At the PET-OMat-S (machine-learned potential) level, VRe [Imma, orthorhombic] (on the lattice of VCr) shows a bulk modulus of 475 GPa.

At the r2SCAN level, BiTlSeTe [P-6m2, hexagonal] shows a bulk modulus of 36 GPa.

According to PET-OMAD-S (machine-learned potential), V3C [Pnma] (remark: doubtful: it relaxed to a cell whose proportions differ from the given one's by over 8%) has a bulk modulus of 244 GPa.

At the PET-OMAD-S (machine-learned potential) level, Li2SiS2Se [Imm2, orthorhombic] shows a bulk modulus of 37 GPa.

At the SevenNet-0 (machine-learned potential) level, Ba6Pt5O15 [R32, rhombohedral] shows a bulk modulus of 80 GPa.

According to r2SCAN, HfTa2N [P4/nmm] has a bulk modulus of 224 GPa.

According to r2SCAN, MnFeHfGe2 [I-4m2, tetragonal] (remark: doubtful) has a bulk modulus of 131 GPa.

At the r2SCAN level, HfTiBr6 [Fm-3m, cubic] (remark: not the ground state) shows a bulk modulus of 34 GPa.

At the SevenNet-l3i5 (machine-learned potential) level, SrAgO2 [P4/mmm] shows a bulk modulus of 84 GPa.

At the vdW-DF2 level, Y2SSe2 [R3m] shows a bulk modulus of 29 GPa.

According to SevenNet-0 (machine-learned potential), SiGe2 [C222_1, orthorhombic] has a bulk modulus of 50 GPa.

According to PET-OMAD-S (machine-learned potential), La2Pd3CuAl4 [P-4m2, tetragonal] has a bulk modulus of 94 GPa.

At the MACE-MPA-0 (machine-learned potential) level, LiInGe [F-43m, cubic] (on the lattice of LiInSn) shows a bulk modulus of 15 GPa.

According to LDA, Cs3Ag2I [P4/mmm, tetragonal] (remark: doubtful: it relaxed to a cell whose proportions differ from the given one's by over 8%) has a bulk modulus of 16 GPa.

At the HSE06 level, MgTaPd6 [P4/mmm] shows a bulk modulus of 168 GPa.

According to SevenNet-l3i5 (machine-learned potential), Mg3HgSe4 [Pmm2, orthorhombic] has a bulk modulus of 43 GPa.

According to rev-vdW-DF2, Ga2S2Te [R-3m] has a bulk modulus of 41 GPa.

According to r2SCAN, Ti2RuNiBi2 [I-42d, tetragonal] (on the lattice of Zr2RuNiBi2) has a bulk modulus of 83 GPa.

According to vdW-DF2, COSe [R3m, rhombohedral] has a bulk modulus of 8 GPa.

According to PET-MAD-S 1.6 (machine-learned potential), WHf3S4Se4 [Cc, monoclinic] has a bulk modulus of 44 GPa.

At the r²SCAN+D3(BJ) level, vacancy-ordered double perovskite Rb2PdBr6 shows a bulk modulus of 18 GPa.

According to MACE-MPA-0 (machine-learned potential), Co5NiSe8 [F-43m, cubic] has a bulk modulus of 98 GPa.

At the LDA level, PbS2 [P4_2/nmc, tetragonal] (remark: doubtful: it relaxed to a cell whose proportions differ from the given one's by over 8%) shows a bulk modulus of 43 GPa.

At the N12 level, VCuGa2 [P4/mmm] shows a bulk modulus of 145 GPa.